Formula	Space group	System	Theory	Remark	Result
Sc3BSn	Pm-3m	-1% [111] uniaxial strain	LDA	-	strain energy per atom 0.947 meV atom⁻¹; axial stress under uniaxial loading (tensile positive) -1.629 GPa
antifluorite K2O	Fm-3m	+1.6% uniaxial strain along [111], other dimensions held	LDA	-	strain energy per atom 0.782 meV atom⁻¹; axial stress under uniaxial loading (tensile positive) 0.777 GPa
ordered BaZr0.5Ti0.5O3	P4mm	under biaxial strain of -1% in the (110) plane	rigid-ion Morse (force field)	doubtful	strain energy per atom 2.653 meV atom⁻¹; mean biaxial stress (tension positive) -3.155 GPa
AlGa2AsSb2	Imm2	under biaxial strain of -3% in the (001) plane	PET-MAD-S 1.6 (machine-learned potential)	-	strain energy per atom 13.75 meV atom⁻¹; mean biaxial stress (tension positive) -2.850 GPa